Calculated properties

At the ωB97M-V//ωB97X-D3(BJ) level, gaseous Ta(vinyl)Cl4 (name: tetrachloro(vinyl)tantalum) shows a proportion of Ta 5d character in the extra electron's orbital in the optimised anion structure of 70 %, a proportion of Cl 3p character in the extra electron's orbital in the optimised anion structure of 17 %, a proportion of C 2p character in the extra electron's orbital in the optimised anion structure of 6 %, a fraction of the relaxed anion's excess-electron orbital outside the occupied free-atom shells of 6 % and an rms radius of the added electron's orbital at the anion equilibrium geometry of 1.8 Å.